DFT results

| compound | case | theory | remark | result |
|---|---|---|---|---|
| Rh in place of one Co atom 4.3 Å below the Co/Si-terminated CoSi(100) surface | - | r2SCAN+rVV10 on rescaled rev-vdW-DF2 geometries | the same calculation in rev-vdW-DF2 missed its lab check on pure metals; the slab may have a lower magnetic state; the clean slab may be magnetic | Rh_Co defect formation energy (μ_Rh from solid Rh, μ_Co from ferromagnetic bulk Co) -0.20 eV |
| Sn in place of one Si atom in the top plane of the Si/Ti-terminated Ti5Si3(0001) surface | - | rev-vdW-DF2 | this method missed its lab check on pure metals | formation energy of substitutional Sn on the Si site (relative to bulk solid α-Sn and Si) 0.26 eV; E$_{segr}$ from a like site at 5.1 Å depth to this site (negative if exothermic) -1.21 eV |
| single Pd-for-Cu substitution in the uppermost atomic plane of Cu(111) | - | RPBE on rescaled rev-vdW-DF2 geometries | the same calculation in rev-vdW-DF2 missed its lab check on pure metals | substitution energy E$_{sub}$ (Pd on the Cu site, elemental solid reference states) -0.55 eV; E$_{segr}$ from a like site at 4.1 Å depth to this site (negative if exothermic) -0.10 eV |
| Pt substituted for one Si atom 0.3 Å below the Si-terminated C49-TiSi$_{2}$(021) surface | lattice constants in the order a < c < b | BEEF-vdW on rescaled rev-vdW-DF2 geometries | the same calculation in rev-vdW-DF2 missed its lab check on pure metals; the real surface would probably be partly covered by its own adatoms | substitution energy E$_{sub}$ (Pt on the Si site, elemental solid reference states) -0.56 eV; E$_{segr}$ from a like site at 5.1 Å depth to this site (negative if exothermic) -0.38 eV |
| Nb_Si in IrSi(011) (Si-terminated, top-plane site) | indices refer to a cell with b < a < c | RPBE on rescaled rev-vdW-DF2 geometries | the same calculation in rev-vdW-DF2 missed its lab check on pure metals | substitution energy E$_{sub}$ (Nb on the Si site, elemental solid reference states) 1.31 eV |
| substitutional Nb impurity at a lattice site 4.0 Å beneath the (110) surface of Rh | - | RPBE on rescaled rev-vdW-DF2 geometries | the same calculation in rev-vdW-DF2 missed its lab check on pure metals | substitution energy E$_{sub}$ (Nb on the Rh site, elemental solid reference states) -1.99 eV; E$_{segr}$ from a like site at 5.2 Å depth to this site (negative if exothermic) -0.11 eV |
| ferromagnetic Ni(100) with one Ni atom at a depth of 1.7 Å replaced by Mg | - | RPBE on rescaled rev-vdW-DF2 geometries | the same calculation in rev-vdW-DF2 missed its lab check on pure metals | Mg_Ni defect formation energy (μ_Mg from solid Mg, μ_Ni from ferromagnetic bulk Ni) -0.10 eV; E$_{segr}$ from a like site at 5.2 Å depth to this site (negative if exothermic) 0.04 eV |
| Sc in place of one Si atom 2.1 Å below the Sc-terminated ScSi(010) surface | axes c < a < b, Sc relaxes off the site | rev-vdW-DF2 | this method missed its lab check on pure metals; a host atom moved far off its site | substitution energy E$_{sub}$ (Sc on the Si site, elemental solid reference states) 2.94 eV |
| substitutional Ir impurity at a lattice site 4.6 Å beneath the (10$\bar{1}$0) surface of Ru | - | BEEF-vdW on rescaled rev-vdW-DF2 geometries | the same calculation in rev-vdW-DF2 missed its lab check on pure metals | substitution energy E$_{sub}$ (Ir on the Ru site, elemental solid reference states) -0.22 eV |
| iridium replacing one silicon atom in the topmost atomic plane of the nickel/silicon-terminated (010) surface of NiSi | indices refer to a cell with b < a < c | rev-vdW-DF2 | this method missed its lab check on pure metals; a host atom moved far off its site | substitution energy E$_{sub}$ (Ir on the Si site, elemental solid reference states) 1.49 eV; E$_{segr}$ from a like site at 5.0 Å depth to this site (negative if exothermic) -0.88 eV |
| Ni in place of one Ti atom 0.8 Å below the Si/Ti-terminated TiSi(210) surface | axes b < c < a | RPBE on rescaled rev-vdW-DF2 geometries | the same calculation in rev-vdW-DF2 missed its lab check on pure metals | ΔE$_{subst}$ with ferromagnetic Ni(s) as source and Ti(s) as sink 1.39 eV; E$_{segr}$ from a like site at 5.1 Å depth to this site (negative if exothermic) -0.66 eV |
| Mo/Si-terminated tetragonal MoSi$_{2}$(110) with one Mo atom at 4.6 Å depth replaced by H | vacancy formation included, H at the side of the vacancy | BEEF-vdW on rescaled rev-vdW-DF2 geometries | the same calculation in rev-vdW-DF2 missed its lab check on pure metals | defect formation energy of substitutional H at Mo site, referenced to gaseous ½ H$_{2}$ and elemental solid Mo 4.54 eV |
| In in place of one Al atom in the top plane of the Al/Ru-terminated RuAl(110) surface | - | RPBE on rescaled rev-vdW-DF2 geometries | the same calculation in rev-vdW-DF2 missed its lab check on pure metals | ΔE for host + InH$_{3}$(g) → host with In in place of one Al + 3/2 H$_{2}$(g) + Al(s) -0.99 eV; E$_{segr}$ from a like site at 4.2 Å depth to this site (negative if exothermic) -1.43 eV |
| Sc substituting for one Mo atom at a depth of 2.4 Å in Si-terminated Mo$_{3}$Si(110) | - | RPBE on rescaled rev-vdW-DF2 geometries | the same calculation in rev-vdW-DF2 missed its lab check on pure metals | substitution energy E$_{sub}$ (Sc on the Mo site, elemental solid reference states) 0.41 eV; E$_{segr}$ from a like site at 4.1 Å depth to this site (negative if exothermic) 0.30 eV |
| H in place of one Ta atom 4.2 Å below the Si-terminated TaSi2(10-12) surface | H sits at the side of the vacancy, whose formation is included | rev-vdW-DF2 | this method missed its lab check on pure metals | defect formation energy of substitutional H at Ta site, referenced to gaseous ½ H$_{2}$ and elemental solid Ta 3.93 eV |
| substitutional Sc impurity at a lattice site 4.6 Å beneath the (100) surface of W | - | RPBE on rescaled rev-vdW-DF2 geometries | the same calculation in rev-vdW-DF2 missed its lab check on pure metals | substitution energy E$_{sub}$ (Sc on the W site, elemental solid reference states) 0.78 eV |
| Ir in place of one Si atom in the top plane of the Si-terminated MnP-type RhSi(011) surface | axes b < a < c | rev-vdW-DF2 | this method missed its lab check on pure metals | substitution energy E$_{sub}$ (Ir on the Si site, elemental solid reference states) 3.01 eV; E$_{segr}$ from a like site at 4.2 Å depth to this site (negative if exothermic) -0.72 eV |
| H_Si in ZrSi$_{2}$(021) (Si-terminated, top-plane site) | axes c < a < b, H sits at the side of the vacancy, whose formation is included | rev-vdW-DF2 | this method missed its lab check on pure metals | defect formation energy of substitutional H at Si site, referenced to gaseous ½ H$_{2}$ and elemental solid Si -0.04 eV; E$_{segr}$ from a like site at 5.6 Å depth to this site (negative if exothermic) -1.63 eV |
| N-terminated ε-TaN(10$\bar{1}$1) with one Ta atom 0.6 Å below the surface replaced by W | - | BEEF-vdW on rescaled rev-vdW-DF2 geometries | the same calculation in rev-vdW-DF2 missed its lab check on pure metals | substitution energy E$_{sub}$ (W on the Ta site, elemental solid reference states) 1.53 eV; E$_{segr}$ from a like site at 3.7 Å depth to this site (negative if exothermic) -0.68 eV |
| Si substituted at the W position in non-crystalline Ni$_{55}$W$_{45}$ | average over sites | r²SCAN | not checked against measurements; a learned potential made the glass; only 1 site gave a value | ΔE$_{sub}$, reference: bulk Si, bulk W -0.79 eV |
| Ta substituted at the Zr position in non-crystalline Cu$_{50}$Zr$_{50}$ | average over sites | RPBE on r2SCAN geometries | not checked against measurements; a learned potential made the glass; only 1 site gave a value | ΔE$_{sub}$, reference: bulk Ta, bulk Zr 0.70 eV |
| Nb substituted at the Ta position in non-crystalline Ru$_{37}$Ta$_{37}$N$_{26}$ | average over sites | PBEsol on r2SCAN geometries | not checked against measurements; a learned potential made the glass; only 2 sites gave a value | ΔE$_{sub}$, reference: bulk Nb, bulk Ta 0.05 eV |
| one Pd atom replacing an N atom in the topmost plane of the TiN(100) surface | Pd moves off-site on relaxation | RPBE on rescaled rev-vdW-DF2 geometries | the same calculation in rev-vdW-DF2 missed its lab check on pure metals | ΔE$_{sub}$ for Pd replacing N, bulk Pd and gas-phase NH$_{3}$ − 3/2 H$_{2}$ references 0.96 eV; E$_{segr}$ from a like site at 4.3 Å depth to this site (negative if exothermic) -4.49 eV |
| Zr in place of one Al atom in the top plane of the Al/Ni-terminated NiAl(110) surface | - | BEEF-vdW on rescaled rev-vdW-DF2 geometries | the same calculation in rev-vdW-DF2 missed its lab check on pure metals | substitution energy E$_{sub}$ (Zr on the Al site, elemental solid reference states) 0.28 eV; E$_{segr}$ from a like site at 4.2 Å depth to this site (negative if exothermic) -0.79 eV |
| single C-for-Ti substitution in the uppermost atomic plane of Ti(0001) | C moves off-site on relaxation | rev-vdW-DF2 | this method missed its lab check on pure metals; magnetic, but relaxed without spin | ΔE$_{f}$(C_Ti) vs. CH$_{4}$(g) − 2 H$_{2}$(g) and solid Ti 0.77 eV |
| Ge substituted at the Cu position in non-crystalline Cu$_{50}$Zr$_{50}$ | average over sites | r²SCAN | not checked against measurements; a learned potential made the glass | ΔE$_{sub}$, reference: bulk Ge, bulk Cu -1.29 eV |